According to r²SCAN, ZnAlSiN3 in P21 has a frequency of the lowest Γ-point optical mode (negative values denote imaginary frequencies) of 156.3 cm⁻¹. According to MACE-MPA-0 (machine-learned potential), YFe2GeSi in I4mm ((001) plane strained biaxially by +0.75%) has a frequency of the lowest Γ-point optical mode (negative values denote imaginary frequencies) of 110.8 cm⁻¹. At the PET-MAD-S 1.6 (machine-learned potential) level, Zr4Si2CN in P-3m1 shows a frequency of the lowest Γ-point optical mode (negative values denote imaginary frequencies) of 85.32 cm⁻¹. According to r²SCAN, intermetallic Y3Au2In in P4/mmm ((100) plane strained biaxially by +1%) has a frequency of the lowest Γ-point optical mode (negative values denote imaginary frequencies) of 42.29 cm⁻¹. According to PBEsol, PtCoO2 in R-3m (+3% biaxial strain in the (10-10) plane, other dimensions held) has a frequency of the lowest Γ-point optical mode (negative values denote imaginary frequencies) of 153.1 cm⁻¹. According to PET-MAD-S 1.6 (machine-learned potential), titanium tin nitride (Ti3SnN2) in P63/mmc has a frequency of the lowest Γ-point optical mode (negative values denote imaginary frequencies) of 59.24 cm⁻¹. According to r²SCAN, sodium gallium bromide (Na4GaBr5) in I4/m has a frequency of the lowest Γ-point optical mode (negative values denote imaginary frequencies) of 29.53 cm⁻¹. According to PBEsol, EuMg2Au in Cmcm has a frequency of the lowest Γ-point optical mode (negative values denote imaginary frequencies) of 51.90 cm⁻¹. At the SOGGA level, strontium magnesium antimonide (SrMgSb) in I4/mmm (at 8 GPa) shows a frequency of the lowest Γ-point optical mode (negative values denote imaginary frequencies) of 72.34 cm⁻¹. At the optPBE-vdW level, intermetallic Ni3CuAl4 in P4/mmm shows a frequency of the lowest Γ-point optical mode (negative values denote imaginary frequencies) of 104.2 cm⁻¹. According to HSE06, intermetallic PtGaAgZn in P4mm has a frequency of the lowest Γ-point optical mode (negative values denote imaginary frequencies) of 47.68 cm⁻¹. At the PBEsol level, Ba4BiAsO8 in Cmmm shows a frequency of the lowest Γ-point optical mode (negative values denote imaginary frequencies) of -56.38 cm⁻¹. According to MACE-MPA-0 (machine-learned potential), TiTaZn2 in P4/mmm has a frequency of the lowest Γ-point optical mode (negative values denote imaginary frequencies) of 107.8 cm⁻¹. At the r²SCAN level, SrNi2Si2N in I4/mmm (under uniaxial strain of +1% in the [100] direction) shows a frequency of the lowest Γ-point optical mode (negative values denote imaginary frequencies) of 138.2 cm⁻¹. According to SevenNet-0 (machine-learned potential), Ta3W2N5 in P-6m2 has a frequency of the lowest Γ-point optical mode (negative values denote imaginary frequencies) of 48.73 cm⁻¹. At the PBEsol level, CsCuC2 in P4/mmm shows a frequency of the lowest Γ-point optical mode (negative values denote imaginary frequencies) of 27.37 cm⁻¹. At the PBEsol level, In4PAs2Sb in I-42m shows a frequency of the lowest Γ-point optical mode (negative values denote imaginary frequencies) of 46.66 cm⁻¹, a lattice thermal conductivity (κ_xx + κ_yy + κ_zz)/3 at room temperature of 13.03 W m-1 K-1, a κ_L perpendicular to c at room temperature of 13.17 W m-1 K-1, a κ_L along the c axis at room temperature of 12.77 W m-1 K-1 and a κ_l,avg (300 K, no isotope scattering) of 13.07 W m-1 K-1. At the PBEsol level, intermetallic BaCdIn3 in I-4m2 (under uniaxial strain of -2% in the [100] direction) shows a frequency of the lowest Γ-point optical mode (negative values denote imaginary frequencies) of 31.07 cm⁻¹. At the rVV10 level, indium bismuth selenide (In2Bi2Se5) in P-3m1 ((0001) plane strained biaxially by -3%) shows a frequency of the lowest Γ-point optical mode (negative values denote imaginary frequencies) of -43.57 cm⁻¹. According to PBEsol, palladium ruthenium fluoride (PdRuF6) in R-3 ((0001) plane strained biaxially by +1%) has a frequency of the lowest Γ-point optical mode (negative values denote imaginary frequencies) of 130.2 cm⁻¹. According to PBEsol, lithium barium indium antimonide (LiBaInSb2) in I-4m2 has a frequency of the lowest Γ-point optical mode (negative values denote imaginary frequencies) of 60.63 cm⁻¹. According to PET-MAD-S 1.6 (machine-learned potential), Ba2OPo in P4/nmm has a frequency of the lowest Γ-point optical mode (negative values denote imaginary frequencies) of 52.32 cm⁻¹. At the PET-MAD-S 1.6+D3(BJ) (machine-learned potential) level, RhBr3 in C2/m (at 4 GPa) shows a frequency of the lowest Γ-point optical mode (negative values denote imaginary frequencies) of 81.94 cm⁻¹. At the HSE03+SOC level, Rb4SSe in P4/mmm ((001) plane strained biaxially by -1%) shows a frequency of the lowest Γ-point optical mode (negative values denote imaginary frequencies) of 46.81 cm⁻¹.